{"compound": "Al2Ga4Te3S3", "space_group": "Cm", "method": "r2SCAN+D3(BJ)", "volume per atom [Å^3/atom]": 26}
{"compound": "SrLaGa2", "space_group": "P-1", "method": "r2SCAN+SOC", "density of states N(E) averaged over approximately EF ± 0.4 eV [states/eV per atom]": 0.705}
{"compound": "Ti2Cr2C3N (11-20)", "space_group": "R-3m", "system": "4.4 Å slab", "method": "DFT (r2SCAN)", "average nearest-neighbor distance [Å]": 1.971, "film thickness (nucleus to nucleus) [Å]": 3.086, "minimum nearest-neighbour distance [Å]": 1.902}
{"compound": "SrCaAu2Ga2", "space_group": "P-3m1", "method": "PET-MAD-S 1.6 (machine-learned potential)", "minimum optical phonon frequency ω_min at the Γ point (imaginary modes negative) [cm-1]": 54.51}
{"compound": "Zr5BN4", "space_group": "I4/m", "method": "DFT (r2SCAN)", "lattice parameter a [Å]": 7.358, "c lattice constant [Å]": 4.631}
{"compound": "MnCo4Ga5 (1 1 0)", "space_group": "P4/mmm", "system": "7.9 Å slab", "method": "DFT (PBEsol)", "net spin moment [μB per atom]": 0.3}
{"compound": "MnAu2Ga", "space_group": "Fm-3m", "method": "PET-OMat-S (machine-learned potential)", "minimum optical phonon frequency ω_min at the Γ point (imaginary modes negative) [cm-1]": 78.60}
{"compound": "EuHg3 (0001)", "space_group": "P6_3/mmc", "system": "5.0 Å slab", "method": "DFT (PBEsol)", "remark": "not the ground state", "density of states N(E) averaged over approximately EF ± 0.2 eV [states/eV per atom]": 0.846, "maximum atom-resolved spin moment [Bohr magnetons]": 6.928}
{"compound": "K5H3F2", "space_group": "C2/m", "system": "(010) surface, 7.7 Å film", "method": "PBEsol+D3", "valence band maximum below the vacuum level [eV]": 3.1}
{"compound": "TlHSnF6", "space_group": "P1", "system": "neutral Tl vacancy, 36-atom cell", "method": "DFT (r2SCAN)", "total magnetic moment per cell [Bohr magnetons]": 1, "maximum atom-resolved spin moment [Bohr magnetons]": 0.461}
{"compound": "YLuO3", "space_group": "R-3", "system": "(0001) surface, 9.9 Å film", "method": "HISS", "calculated direct band gap [eV]": 4.346}
{"compound": "Fe8Ga", "space_group": "I4/mmm", "system": "(110) surface, 17.9 Å film", "method": "BEEF-vdW", "remark": "doubtful: it includes the strain energy of another functional's geometry", "surface energy per unit area [J/m^2]": 2.6}